Calculated properties

Calculations on diamond cubic elemental silicon in Fd-3m, cubic with DFT-LDA yield a calculated band-gap energy of 0.48 eV. Experiment gives Si (Fd-3m) a band gap of 1.11 eV (indirect). Calculations on monoclinic Li3Co2VO6 in C2/m, monoclinic (-1% strain applied along the [010] axis) with DFT (PBEsol) yield a calculated band-gap energy of 0.00 eV. With HSE06@PBE, we obtain for rhombohedral SnAl2GeO6 in R3, rhombohedral a calculated band-gap energy of 2.42 eV. Calculations on InAl5N6 in Cm with HSE06@PBE yield a calculated band-gap energy of 3.92 eV.